When tetragonal BaMnAlIn2 (No. 123) is calculated with r²SCAN (remark: doubtful: the cell and its end members may not have kept one structure), the BaMnAl3–BaMnIn3 mixing energy (Pm-3m endmembers as reference) is 99.69 meV per atom.